First-principles data

Crystal  System  Theory  Remark  Result
the aqueous cleavage of the Si-O bond of Si(CH=CH2)(OH)2-OSiH3 (a cluster model of a low-k film or a silane's monolayer) by HF with H3O⁺  3 further explicit waters, etchant at 1 mol/L, its parts already together, associative path  LC-ωPBE-D3(BJ)/SMD//B3LYP-D4  this method missed its lab check; the change with temperature is unreliable  common logarithm of the transition-state theory (TST) rate per bond per second with 1 molar pre-associated etchant at 80 °C 1.0
wurtzite GaN doped with 25% Yb on the cation sites  zero stress, one Ga36Yb12N48 special quasirandom structure (SQS)  r2SCAN+rVV10  -  mean qB(Ga) 1.64 e; mean qB(Yb) 1.94 e; mean qB(N) -1.71 e
diamond (carbon)  substitutional Cl impurity (Cl(C)), charge -2, spin 1/2, about Cs symmetry, nucleus: C with 4 C at 1.53 to 1.59 Å, 4.56 Å from the atom with the most spin  DD-PBE0 on HSE06 geometries  -  ¹³C Fermi contact term a 25.3 MHz; axial component b of the carbon-13 hyperfine tensor (A∥ = a + 2b) 0.44 MHz; N↑ − N↓ in the atom's Voronoi cell 0.011 electrons
Ru(0001) slab with an ordered (2×2) overlayer of O adatoms in threefold hcp positions (¼ monolayer)  C atom (bonded to 2 C and S) of intact adsorbed PhSH, adsorbed at a surface density of 0.99 × 10¹⁴ per cm²  PBEsol ΔSCF on r2SCAN+rVV10 geometries  its lab check passed, but had no case like this; at best metastable, as a reacted form is lower  binding energy of the C 1s photoemission line (zero at the Fermi level, calibrated using one measured line) 284.78 eV
bare Cu(111)  RuO4 adsorbed on a full inhibitor layer of benzotriazole (bound by benzotriazole → C6H4N3* + ½ H2; 4.7 per nm²), 1.48 nm² cell  transition-state theory on r2SCAN+rVV10  not checked against measurements; it binds more strongly between the inhibitors; the adsorbed precursor is ionized, so this holds only at about one per cell; with estimated vibrations  Arrhenius Ea for molecular desorption at 250 °C 0.63 eV; log10 of the prefactor of molecular desorption in s⁻¹ at 250 °C 15.4; lg(k_des/s⁻¹), molecular desorption, T = 150 °C 7.8; lg(k_des/s⁻¹), molecular desorption, T = 250 °C 9.3; lg(k_des/s⁻¹), molecular desorption, T = 350 °C 10.3
densified SiO2 glass  reaction Si-O + HF → Si-F + H-O of one molecule with one Si-O bond, for cleavage of one 1.65 Å bond selected for a low transition-state energy, where the attacked Si has 4 O neighbors and the departing O has 2 Si neighbors, with an Si–O–Si angle of 124°  r2SCAN on r2SCAN+rVV10 geometries  the same calculation in r2SCAN+rVV10 missed its lab check on reaction energies; the glass is a bond-switching model  ΔrE relative to the infinitely separated molecule and glass, negative if exoergic -0.91 eV
cleavage of an isolated B(CO)⁻ ion into B⁻ and neutral CO  -  ωB97M-V//ωB97X-D3(BJ)  not checked against measurements  reaction energy for dissociation at 0 K 2.50 eV
clean TiN(100)  S atom (bonded to H and C, and to Ti of the surface) of intact adsorbed EtSH, adsorbed at a surface density of 0.86 × 10¹⁴ per cm²  r2SCAN ΔSCF on r2SCAN+rVV10 geometries  not checked against measurements  core-level S 2p3/2 binding-energy shift (relative to S bonded to H and C in gaseous EtSH, after adding the adsorbate-free surface's work function) -2.12 eV; initial-state part of the S 2p3/2 shift (relative to S bonded to H and C in gaseous EtSH, after adding the adsorbate-free surface's work function) 0.95 eV; final-state (screening) part of the S 2p3/2 shift (relative to S bonded to H and C in gaseous EtSH, after adding the adsorbate-free surface's work function) -3.07 eV
gallium(III) antimonide  C-for-Sb substitution (C(Sb)), -1 charge state, excluding phonon scattering by free carriers  HSE06 (partly with r2SCAN force constants) + T-matrix and Boltzmann transport  the same calculation in r2SCAN missed its lab check on dopants that give free carriers; the defect's scattering is probably a little low  critical defect density nc for a 10% loss of lattice thermal conductivity (LTC) at 300 K 1.2e+19 per cm³; critical defect density nc for a 50% loss of lattice thermal conductivity (LTC) at 300 K 1.7e+20 per cm³
bare W(110)  tetrakis(dimethylamido)hafnium adsorbed on a full inhibitor layer of diethyl sulfide (bound by Et2S → C2H5S* + C2H5*; 2.7 per nm²), less one molecule per cell,, 1.48 nm² cell, gas at 10 Pa  transition-state theory on r2SCAN+rVV10  not checked against measurements; with estimated vibrations  log10 of the fractional coverage of physisorbed or chemisorbed intact molecules in equilibrium with the gas at 250 °C, not counting reactions -6.7
protolytic elimination of H2 from SiH2I2 + HI to form SiHI3 in the gas phase  -  ωB97X-D3(BJ)  -  molar reaction entropy ΔrS at T = 298 K and p = 1 bar -32.2 J/(mol K); ΣZPE(products) − ΣZPE(reactants) -6.8 kJ/mol
gas-phase Pd(O2CH)⁺ production via e⁻ + Pd(O2CH)2 → Pd(O2CH)⁺ + O2CH + 2e⁻  -  r2SCAN-D4//ωB97X-D3(BJ)  not checked against measurements  thermochemical threshold at 0 K 12.36 eV